## W (Im-3m), (12 5 5) face, unreconstructed, vicinal to (211)
RPBE on rescaled PBEsol geometries results
remark: not checked against measurements
workfunction: 4.1 eV

## ZrSi₂(101) slab (Cmcm), C49 structure, axes c < a < b, 13.0 Å slab, relaxed in the 1×1 cell, a cut that shares one atomic plane's atoms between the two sides, with Si outermost on one side and Zr and Si on the other
DFT (r2SCAN) results
remark: may depend on the slab's thickness
workfunction (on the side cut with Si outermost): 4.1 eV
workfunction (on the side cut with Zr and Si outermost): 3.9 eV

## Co(40-41) slab (P6₃/mmc), unreconstructed, terrace ending in a close pair of planes, vicinal to (10-10), lowest-energy edge termination in PBEsol, whose least coordinated atom is Co with 8 neighbours
r²SCAN+rVV10 on rescaled PBEsol geometries results
remark: not checked against measurements
workfunction: 4.8 eV
experiment: Co (phase not stated): work function 5 eV (clean surface in vacuum)

## Al(111) with 25% of its top-layer atoms replaced by Ga
DFT (PBEsol) results
remark: the added element's arrangement is assumed
workfunction: 4.1 eV